Computed values

Formula, System, Functional, Remark, ¹⁷O quadrupolar coupling constant C_Q [MHz], EFG asymmetry parameter η
amorphous InGaZnO4, "O atom (bonded to 2 In, 1 Ga and 1 Zn at 1.85 to 2.19 Å), pristine structure from quench run 2", r2SCAN, such values missed their lab check; a learned potential made the glass, -2.27, 0.14